DFT results

| compound | symmetry | system | theory | remark | calculated band gap [eV] | expt. |
|---|---|---|---|---|---|---|
| B₂NP | R3m, rhombohedral | +1.5% biaxial strain in the (10-10) plane | QSGW | - | 1.1 | - |
| CaCu2Te2 | P-3m1 | - | PBEsol | - | 0.9 | - |
| BaPbHgO₂Br₂ | Cm, monoclinic | - | r2SCAN+rVV10 | - | 3.1 | - |
| Cd₃ZnTe₄ | P-43m, cubic | - | vdW-DF2 | doubtful: the gap is so narrow that the bands may be crossed or inverted | 0.1 | - |
| aluminum antimonide | P6₃/mmc, hexagonal | - | WC | - | 0.0 | AlSb (zincblende, F-43m): band gap = 1.65 eV |
| Ga₃AlPAs₃ | R3m, rhombohedral | +2.4% biaxial strain in the (11-20) plane, other dimensions held | HSE06 | - | 1.3 | - |
| alpha-As2Te3 | C2/m | +2% biaxial strain in the (001) plane, other dimensions held | DD-r2SCANH | - | 0.5 | unstrained As2Te3 (C2/m): band gap = 1.0 eV (298 K) |
| K2NaBr3 | Immm | - | TASK | - | 7.7 | - |
| CdC₂N₂Se₂ | C2/c, monoclinic | - | HSE06 | - | 3.4 | - |
| Rh5Ni | P4/mmm | +2% uniaxial strain along [001] | r2SCAN | - | 0.0 | - |
| lutetium pyrogermanate | Fd-3m, cubic | on the lattice of Lu2Si2O7 | r2SCAN | doubtful: two programs disagree under PBEsol | 5.3 | - |
| VNi | P2₁/m, monoclinic | - | MN12-L | - | 0.0 | - |
| barium titanate | R-3, rhombohedral | - | PBEsol | - | 3.6 | BaTiO3 (tetragonal, P4mm): band gap = 3.2 eV |
| Zr₂SnAsTe₂ | P-4m2, tetragonal | - | HSE06+D3(BJ) | - | 0.0 | - |
| SrO | P42/mnm | - | TASK | - | 4.6 | SrO (NaCl type, Fm-3m): band gap = 6.0 eV (approximate) |
| LaRh₂ZnIn₂ | Cccm, orthorhombic | - | HSEsol | - | 0.0 | - |
| Ba₂Sr₂P₂O | I4/mmm, tetragonal | - | RS-DDH | - | 1.4 | - |
| Cs₅H₃F₂ | C2/m, monoclinic | -1.2% biaxial strain in the (001) plane | PBE0-1/3 | - | 5.2 | - |
| SrYAgSe₃ | Cmcm, orthorhombic | on the lattice of SrLaAgSe3 | HSE06 | - | 2.3 | - |
| Ca₂RuN₂ | I4/mmm, tetragonal | on the lattice of Ba2RuN2 | MS-B86bl | - | 0.0 | - |
| TiSiC2 | R3m | -0.5% uniaxial strain along [0001] | PBEsol+DMFT | - | 1.3 | - |
| Mg₂ZrCu₄Ge | P4/mmm, tetragonal | - | r2SCAN | - | 0.0 | - |
| Na2MgTiTe4 | P2/m | - | PBEsol | doubtful: so small a gap may close between the k-points | 0.1 | - |
| VW | Fd-3m, cubic | -0.75% biaxial strain in the (111) plane | PBEsol+DMFT | - | 0.0 | - |